crystal & symmetry & system & method & result \\
\hline
Lu$_4$C$_2$PI & P$\bar{6}$m2 & - & a learned potential, on slabs that it relaxed and DFT didn't & area-weighted surface energy of the Wulff shape (MLIP-relaxed slabs, no DFT relaxation) 0.91 J/m^2; area fraction of the dominant facet family in the Wulff shape (MLIP-relaxed slabs, no DFT relaxation) 59 %; flatness of the equilibrium crystal shape from slabs relaxed with a machine-learning potential rather than DFT 2.92; equilibrium morphology elongation (slabs optimised with an ML potential, not with DFT) 1; equilibrium morphology sphericity (slabs optimised by ML potential, not by DFT) 0.76 \\
BaMgF$_4$ (barium magnesium fluoride) & Cmc2$_1$ & - & a learned potential, on slabs that it relaxed and DFT didn't & area-weighted surface energy of the Wulff shape (MLIP-relaxed slabs, no DFT relaxation) 0.64 J/m^2; area fraction of the dominant facet family in the Wulff shape (MLIP-relaxed slabs, no DFT relaxation) 37 %; flatness of the equilibrium crystal shape from slabs relaxed with a machine-learning potential rather than DFT 1.43; equilibrium morphology elongation (slabs optimised with an ML potential, not with DFT) 1.36; equilibrium morphology sphericity (slabs optimised by ML potential, not by DFT) 0.87 \\
Li$_3$LaAs$_2$ & P$\bar{3}$m1 & face: (0 0 1) & a learned potential, on slabs that it relaxed and DFT didn't & area-weighted surface energy of the Wulff shape (MLIP-relaxed slabs, no DFT relaxation) 0.73 J/m^2; area fraction of the dominant facet family in the Wulff shape (MLIP-relaxed slabs, no DFT relaxation) 75 %; flatness of the equilibrium crystal shape from slabs relaxed with a machine-learning potential rather than DFT 1.2; equilibrium morphology elongation (slabs optimised with an ML potential, not with DFT) 1; equilibrium morphology sphericity (slabs optimised by ML potential, not by DFT) 0.85; Wulff area fraction of {001} from slabs relaxed with a machine-learned potential and not with DFT 21 % \\
KSi(CN$_2$)N & Pca2$_1$ & - & a learned potential, on slabs that it relaxed and DFT didn't & area-weighted surface energy of the Wulff shape (MLIP-relaxed slabs, no DFT relaxation) 0.33 J/m^2; area fraction of the dominant facet family in the Wulff shape (MLIP-relaxed slabs, no DFT relaxation) 72 %; flatness of the equilibrium crystal shape from slabs relaxed with a machine-learning potential rather than DFT 4.62; equilibrium morphology elongation (slabs optimised with an ML potential, not with DFT) 1.24; equilibrium morphology sphericity (slabs optimised by ML potential, not by DFT) 0.60 \\
SrSiF$_6$ (strontium fluorosilicate) & R$\bar{3}$m & - & a learned potential, on slabs that it relaxed and DFT didn't & area-weighted surface energy of the Wulff shape (MLIP-relaxed slabs, no DFT relaxation) 0.43 J/m^2; area fraction of the dominant facet family in the Wulff shape (MLIP-relaxed slabs, no DFT relaxation) 74 %; flatness of the equilibrium crystal shape from slabs relaxed with a machine-learning potential rather than DFT 1; equilibrium morphology elongation (slabs optimised with an ML potential, not with DFT) 1.85; equilibrium morphology sphericity (slabs optimised by ML potential, not by DFT) 0.86 \\
Na$_2$Ca$_2$Eu & P$\bar{3}$m1 & face: (0 0 1) & a learned potential, on slabs that it relaxed and DFT didn't & area-weighted surface energy of the Wulff shape (MLIP-relaxed slabs, no DFT relaxation) 0.29 J/m^2; area fraction of the dominant facet family in the Wulff shape (MLIP-relaxed slabs, no DFT relaxation) 43 %; flatness of the equilibrium crystal shape from slabs relaxed with a machine-learning potential rather than DFT 1.92; equilibrium morphology elongation (slabs optimised with an ML potential, not with DFT) 1; equilibrium morphology sphericity (slabs optimised by ML potential, not by DFT) 0.86; Wulff area fraction of {001} from slabs relaxed with a machine-learned potential and not with DFT 43 % \\
PrPO$_4$ (praseodymium orthophosphate) & P2$_1$/c & - & a learned potential, on slabs that it relaxed and DFT didn't & area-weighted surface energy of the Wulff shape (MLIP-relaxed slabs, no DFT relaxation) 0.96 J/m^2; area fraction of the dominant facet family in the Wulff shape (MLIP-relaxed slabs, no DFT relaxation) 42 %; flatness of the equilibrium crystal shape from slabs relaxed with a machine-learning potential rather than DFT 1.04; equilibrium morphology elongation (slabs optimised with an ML potential, not with DFT) 1.87; equilibrium morphology sphericity (slabs optimised by ML potential, not by DFT) 0.88 \\